Simulation summary

Calculations on C on Si's site near the interface of nitrided SiO2 on the polar faces of 4H-SiC (3.9 Å into the 4H-SiC from interface 2, the C face, (000-1), of 4H-SiC against nitrided SiO2, at a site bonded to 4 C) with HSE06 hybrid DFT (remark: one site in one model; one charge is only metastable; this method missed its lab check) yield an ε(0/-1) − E_VBM, a-SiO2 of 6.02 eV, a depth of the (0/-1) defect level below the conduction band edge of amorphous SiO2 of 1.45 eV, a thermodynamic charge-state transition energy (0/-2) measured from the valence band top of 4H-SiC of 3.36 eV, an ε(0/-2) relative to the conduction band minimum of 4H-SiC, measured downward of -0.23 eV, an ε(0/-2) − E_VBM, a-SiO2 of 5.68 eV and a depth of the (0/-2) defect level below the conduction band edge of amorphous SiO2 of 1.79 eV.